Calculated properties

[PBEsol+DMFT] cubic MnFe2Al (Fm-3m, cubic), vanadium substituting for manganese, 1 in every 8 substituted (remark: not the ground state): largest persistent d-electron local moment in the paramagnet = 2.814 μB, max. d-shell μ_inst = 3.152 μB
[PBEsol+DMFT] orthorhombic Co2Ge (dicobalt germanide) (Pnma, orthorhombic): largest persistent d-electron local moment in the paramagnet = 0.383 μB, max. d-shell μ_inst = 1.452 μB, m*/m_band = 1.708
[PBEsol+DMFT] orthorhombic In2SnMoO8 (Cmmm, orthorhombic), neutral Sn_In center, 24-atom supercell: largest persistent d-electron local moment in the paramagnet = 0.847 μB, max. d-shell μ_inst = 1.658 μB
[PBEsol+DMFT] trigonal Ti3NbZn8 (P3m1, trigonal), Al_Zn center (site 1 of 4), 1 in every 24 substituted: largest persistent d-electron local moment in the paramagnet = 0.784 μB, max. d-shell μ_inst = 1.854 μB
[PBEsol+DMFT] trigonal FeCo3 (P-3m1, trigonal): largest persistent d-electron local moment in the paramagnet = 0.637 μB, max. d-shell μ_inst = 1.892 μB, m*/m_band = 1.879
[PBEsol+DMFT] tetragonal RbCuF3 (rubidium copper trifluoride) (I4/mcm, tetragonal): largest persistent d-electron local moment in the paramagnet = 0.960 μB, max. d-shell μ_inst = 0.982 μB
[PBEsol+DMFT] rhombohedral MgLa2CoO6 (R-3, rhombohedral): largest persistent d-electron local moment in the paramagnet = 0.987 μB, max. d-shell μ_inst = 1.532 μB
[PBEsol+DMFT] monoclinic FePt (iron platinum) (C2/m, monoclinic), (100)-oriented surface, t_film = 8.6 Å: largest persistent d-electron local moment in the paramagnet = 2.789 μB, max. d-shell μ_inst = 2.952 μB
[PBEsol+DMFT] Zr2MnPt9 (P4/mmm), neutral Zr-on-Pt antisite (site 1 of 4), 24-atom cell: largest persistent d-electron local moment in the paramagnet = 3.908 μB, max. d-shell μ_inst = 4.008 μB
[PBEsol+DMFT] rhombohedral Pd3AuSb8 (R-3, rhombohedral), (0001)-oriented surface, t_film = 11.3 Å: largest persistent d-electron local moment in the paramagnet = 0.026 μB, max. d-shell μ_inst = 0.751 μB, m*/m_band = 1.009
[PBEsol+DMFT] CsCl-type MgTb, Mn_Mg center, 6.25% Mn substitution: largest persistent d-electron local moment in the paramagnet = 3.320 μB, max. d-shell μ_inst = 3.507 μB
[PBEsol+DMFT] tetragonal Co2ZrSi2 (I4/mmm, tetragonal), Ir_Co center, 25% Ir substitution: largest persistent d-electron local moment in the paramagnet = 0.177 μB, max. d-shell μ_inst = 1.362 μB
[PBEsol+DMFT] trigonal Mo2Si (P-31m, trigonal): largest persistent d-electron local moment in the paramagnet = 0.072 μB, max. d-shell μ_inst = 1.762 μB, m*/m_band = 1.114
[PBEsol+DMFT] VIr2Al8 (Immm): largest persistent d-electron local moment in the paramagnet = 0.128 μB, max. d-shell μ_inst = 1.803 μB, m*/m_band = 1.092
[PBEsol+DMFT] beta-copper(II) orthovanadate, Si_V center, 1 in every 4 substituted (remark: not the ground state): largest persistent d-electron local moment in the paramagnet = 0.909 μB, max. d-shell μ_inst = 0.991 μB
[PBEsol+DMFT] tetragonal Ti5Se4 (I4/m, tetragonal), Pb_Ti center (7-fold site), 1 in every 15 substituted: largest persistent d-electron local moment in the paramagnet = 0.334 μB, max. d-shell μ_inst = 1.667 μB